Computed values

At the r2SCAN+rVV10 level, NaTa3S6 in R32 shows a volumetric mass density of 5.99 g/cm^3, a ΔE vs. competing phases of -1 meV atom⁻¹, a cohesive energy of the solid of 5.79 eV/atom and a DOS at the Fermi level of 0.43 per eV per atom. According to r²SCAN, SrPd9Si2P3 in P63/mmc has a net spin moment of 0.00 μ_B/atom. At the r2SCAN+rVV10 level, KLuZnPo3 in Cmcm shows a formation enthalpy of -0.96 eV/atom. At the r2SCAN+D4 level, YAsPoTe3 in P4mm shows a net spin moment of 0.00 μ_B/atom. At the r²SCAN level, Hf2InB in P63/mmc shows an unscreened plasma frequency ω_p from the r²SCAN functional of 4.48 eV, a r2SCAN resistivity of a square wire of width 8 nm at 300 K of 29.2 μΩ cm, a Ziman resistivity ρ_e-ph at T = 77 K (r²SCAN) of 5.44 μΩ cm, a r2SCAN relative temperature coefficient of the electron-phonon resistivity, d(ln ρ)/dT, at 300 K of 0.36 % per K, a Drude relaxation time at 300 K (r2SCAN) of 8.8 fs and an electrical resistivity anisotropy ratio (max/min) of 5.09. According to r²SCAN, CaMg2AsN in P4/mmm has a formation enthalpy of -1.00 eV/atom. According to r2SCAN+D3, BaOsN in P4/mmm (remark: the magnetic order is undecided) has a site magnetic moment (max.) of 0.26 μB, a net magnetization of 0.00 T, a spin polarization ratio at the Fermi energy (absolute value) of 0.0 % and an energy change from FM to the most stable non-FM ordering of -2 meV per magnetic atom. When Ga2S3 (β, monoclinic, Cc) is measured, the size of the birefringence is 0.0239 (single crystal). At the r2SCAN, of the electrons alone level, Ga2S3 in Imm2 shows a birefringence Δn of 0.047 and a refraction index of 2.363.